First-principles data

## MgTa2Pd9 (P4/mmm), neutral Ta-on-Pd antisite (site 3 of 4), 24-atom cell
HSE12s results
near-Fermi-level density of states (DOS, window half-width ≈ 0.4 eV): 0.288 states/eV per atom

## MnFeGe (Pnma)
HISS results
near-Fermi-level density of states (DOS, window half-width ≈ 0.4 eV): 0.295 states/eV per atom
spin polarisation in the vicinity of the Fermi level: -6.40 %
largest on-site spin moment: 3.785 μB